{"compound": "La3Ga2Ge4", "system": "(001) film, about 8 Å thick (on the ordered crystal's own axes)", "method": "DFT (PBEsol)", "work function [eV]": 4.0}
{"compound": "Ba3AlN3", "space_group": "P63/m", "system": "(11-20) surface, 8.0 Å film", "method": "r2SCAN+D3(BJ)-ATM+SOC", "work function [eV]": 2.3}
{"compound": "La2PtPd", "space_group": "R-3m", "system": "(11-20) surface, 6.3 Å film", "method": "r2SCAN meta-GGA", "work function [eV]": 3.0}
{"compound": "LaFe2PN", "space_group": "Cmcm, No. 63", "system": "(100) slab, 3.7 Å film", "method": "HSE06 hybrid DFT", "work function [eV]": 3.2}
{"compound": "MnFe3Co", "space_group": "Imm2, No. 44", "system": "(100) slab, 4.8 Å film", "method": "HSE06 hybrid DFT", "remark": "doubtful: the cells may differ in a second way, such as a distortion that only some of them made, so their differences needn't come from the stated change", "work function [eV]": 3.9}
{"compound": "Ca5LaN4", "space_group": "C2/m, No. 12", "system": "(100) slab, 15.2 Å film", "method": "v2-sregTM", "work function [eV]": 3.2}
{"compound": "Ba3Mg4La", "space_group": "P4/mmm, No. 123", "system": "(110) slab, 14.6 Å film", "method": "HSEsol", "work function [eV]": 2.6}
{"compound": "CaPtSi", "space_group": "Pnma", "system": "(010) surface, 4.3 Å film", "method": "HSE06 hybrid DFT", "remark": "doubtful", "work function [eV]": 2.8}
{"compound": "Hf2CrN3", "space_group": "Immm, No. 71", "system": "(001) slab, 13.8 Å film", "method": "HSE06 hybrid DFT", "work function [eV]": 3.7}
{"compound": "Cu2InSi", "space_group": "P21/m", "system": "(100) surface, 7.9 Å film", "method": "DFT (PBEsol)", "work function [eV]": 4.6}
{"compound": "AuBi", "system": "slab cut parallel to the (110) plane, about 10 Å thick, with Pd for the outermost Au", "method": "DFT (PBEsol)", "work function [eV]": 4.3}
{"compound": "RhNiAl2", "system": "slab cut parallel to the (110) plane, about 12 Å thick, with Co for the outermost Al", "method": "r2SCAN meta-GGA", "work function [eV]": 4.8}
{"compound": "Mg2PtSn", "space_group": "P4/mmm, No. 123", "system": "(110) slab, 4.4 Å film", "method": "DFT-LDA", "work function [eV]": 3.7}
{"compound": "Ti2Sn2SSe7", "space_group": "Cm", "system": "sheet, 2 layers", "method": "DFT-LDA", "remark": "doubtful", "work function [eV]": 6.0}
{"compound": "Fe3B4", "space_group": "Immm, No. 71", "system": "(010) slab, 5.9 Å film", "method": "HSE06 hybrid DFT", "remark": "doubtful", "work function [eV]": 5.1}
{"compound": "NaPoSe2", "space_group": "I41/amd, No. 141", "system": "(101) slab, 16.0 Å film", "method": "DFT (PBEsol)", "remark": "doubtful", "work function [eV]": 3.9}
{"compound": "Ta2Al", "space_group": "I4/mcm, No. 140", "system": "(101) slab, 5.9 Å film", "method": "HSE06 hybrid DFT", "work function [eV]": 4.2}
{"compound": "NbRh2Al", "space_group": "P4/mmm, No. 123", "system": "(110) slab, 6.1 Å film", "method": "TM", "work function [eV]": 4.6}
{"compound": "Pd4Cu5", "space_group": "I4/mmm", "system": "(110) surface, 11.3 Å film", "method": "DFT (PBEsol)", "work function [eV]": 4.9}
{"compound": "La5RuSn2", "space_group": "Pbam", "system": "(010) surface, 6.2 Å film", "method": "r2SCAN+D3(BJ)+SOC", "work function [eV]": 2.8}
{"compound": "Sc3BC3", "space_group": "P4/mmm, No. 123", "system": "(110) slab, 7.0 Å film", "method": "DFT-LDA", "work function [eV]": 4.0}
{"compound": "CoNiCu2", "space_group": "P-6m2, No. 187", "system": "(11-20) slab, 3.7 Å film", "method": "HSE06 hybrid DFT", "remark": "doubtful: the k-mesh, or the interpolation on it, may be too coarse", "work function [eV]": 4.3}
{"compound": "MnAlSi", "space_group": "I4mm", "system": "(110) surface, 8.5 Å film", "method": "rVV10", "work function [eV]": 4.5}
{"compound": "Mg4Rh3Cu", "space_group": "I4/mmm, No. 139", "system": "(100) slab, 8.7 Å film", "method": "DFT (PBEsol)", "work function [eV]": 4.1}
{"compound": "TiAu9", "space_group": "C2/m", "system": "(010) surface, 8.0 Å film", "method": "DFT (PBEsol)", "work function [eV]": 5.0}
{"compound": "Sr2ZnPAs", "system": "slab cut parallel to the (100) plane, about 14 Å thick (on the ordered crystal's own axes), with Bi for the outermost P", "method": "PBEsol+D3(BJ)", "work function [eV]": 3.4}
{"compound": "Nb2W3Mo4", "space_group": "P-3m1, No. 164", "system": "(11-20) slab, 6.7 Å film", "method": "HSEsol", "work function [eV]": 4.9}
{"compound": "BaMnRuP2", "space_group": "I-4m2", "system": "(100) surface, 5.8 Å film", "method": "r2SCAN meta-GGA", "work function [eV]": 3.6}
{"compound": "Zr2Ti3N5", "space_group": "Immm", "system": "(010) surface, 8.8 Å film", "method": "HSE06 hybrid DFT", "work function [eV]": 2.3}
{"compound": "NiAu5", "space_group": "C2/m, No. 12", "system": "(100) slab, 13.1 Å film", "method": "r2SCAN meta-GGA", "work function [eV]": 5.0}
{"compound": "AuAg5Zn6", "space_group": "Cmmm, No. 65", "system": "(010) slab, 6.6 Å film", "method": "HSE06 hybrid DFT", "remark": "doubtful: the k-mesh, or the interpolation on it, may be too coarse", "work function [eV]": 4.5}
{"compound": "Sc4ZrAg5", "space_group": "P4/mmm, No. 123", "system": "(110) slab, 4.7 Å film", "method": "HSE06 hybrid DFT", "work function [eV]": 3.7}